Mo₂ZnCaO₈ (I4̄) by DFT-HSE06 (remark: doubtful: it includes the strain energy of another functional's geometry) → energy of mixing from CaMoO4 and ZnMoO4 in the I41/a structure 32.30 meV/atom